{"compound": "amorphous SiO₂ with 4.1 OH/nm²", "system": "reaction O-H* + InMe3 → O-InMe2* + CH4 (InMe3 = trimethylindium), 1.45 nm² cell, gas at 10 Pa", "method": "transition-state theory on r2SCAN+rVV10", "remark": "not checked against measurements; one patch of a glass that a learned potential made; the slab has a lower form", "Arrhenius activation energy for desorption of the gaseous product at 250 °C [eV]": 0.06, "log10(A_des / s⁻¹) for the gaseous product at 250 °C": 13.2, "log10 k in s⁻¹ for the product desorption step at 250 °C": 12.6}